DFT results

Task: estimate the LDA result for CsGaH4 in F-43m, no. 216.
Answer: E_form -0.29 eV atom⁻¹

Task: estimate the r2SCAN+rVV10 result for KAuC2 in P42/mmc, no. 131 (-2.4% biaxial strain parallel to (001)).
Answer: volume per atom 22.9 Å³ per atom